{"formula": "gaseous W(vinyl)F5", "case": "name: pentafluoro(vinyl)tungsten", "xc": "ωB97M-V//ωB97X-D3(BJ)", "C 2p character of the orbital vacated on vertical ionization [%]": 84, "F 2p character of the orbital vacated on vertical ionization [%]": 7, "fraction of the orbital vacated by vertical ionization not spanned by the occupied free-atom shells [%]": 5, "RMS radius of the orbital vacated by vertical ionization [Å]": 1.5}
{"formula": "gaseous ZnEt2(NHMe2)", "case": "name: (dimethylamine)diethylzinc", "xc": "ωB97M-V//ωB97X-D3(BJ)", "C 2p character of the orbital vacated on vertical ionization [%]": 79, "H 1s character of the orbital vacated on vertical ionization [%]": 10, "C 2s character of the orbital vacated on vertical ionization [%]": 6, "fraction of the orbital vacated by vertical ionization not spanned by the occupied free-atom shells [%]": 4, "RMS radius of the orbital vacated by vertical ionization [Å]": 2.2}
{"formula": "gaseous MoPhCl5", "case": "name: pentachloro(phenyl)molybdenum", "xc": "ωB97M-V//ωB97X-D3(BJ)", "C 2p character of the orbital vacated on vertical ionization [%]": 86, "Cl 3p character of the orbital vacated on vertical ionization [%]": 11, "RMS radius of the orbital vacated by vertical ionization [Å]": 2.1}
{"formula": "gaseous B(CH2Ph)Cl2", "case": "name: (benzyl)dichloroborane", "xc": "ωB97M-V//ωB97X-D3(BJ)", "C 2p character of the orbital vacated on vertical ionization [%]": 92, "RMS radius of the orbital vacated by vertical ionization [Å]": 2.0}
{"formula": "gaseous AlMe2(CH2tBu)", "case": "name: dimethyl(neopentyl)aluminium", "xc": "ωB97M-V//ωB97X-D3(BJ)", "C 2p character of the orbital vacated on vertical ionization [%]": 78, "Al 3p character of the orbital vacated on vertical ionization [%]": 8, "H 1s character of the orbital vacated on vertical ionization [%]": 7, "C 2s character of the orbital vacated on vertical ionization [%]": 4, "RMS radius of the orbital vacated by vertical ionization [Å]": 2.1}
{"formula": "gaseous Ca(allyl)2", "case": "name: bis(allyl)calcium", "xc": "ωB97M-V//ωB97X-D3(BJ)", "C 2p character of the orbital vacated on vertical ionization [%]": 93, "fraction of the orbital vacated by vertical ionization not spanned by the occupied free-atom shells [%]": 6, "RMS radius of the orbital vacated by vertical ionization [Å]": 1.8}
{"formula": "gaseous CF", "case": "name: carbon monofluoride", "xc": "ωB97M-V//ωB97X-D3(BJ)", "C 2p character of the orbital vacated on vertical ionization [%]": 84, "F 2p character of the orbital vacated on vertical ionization [%]": 13, "RMS radius of the orbital vacated by vertical ionization [Å]": 1.1}
{"formula": "gaseous ZnEtF", "case": "name: ethylfluorozinc", "xc": "ωB97M-V//ωB97X-D3(BJ)", "C 2p character of the orbital vacated on vertical ionization [%]": 61, "Zn 4s character of the orbital vacated on vertical ionization [%]": 15, "H 1s character of the orbital vacated on vertical ionization [%]": 13, "F 2p character of the orbital vacated on vertical ionization [%]": 6, "fraction of the orbital vacated by vertical ionization not spanned by the occupied free-atom shells [%]": 4, "RMS radius of the orbital vacated by vertical ionization [Å]": 1.7}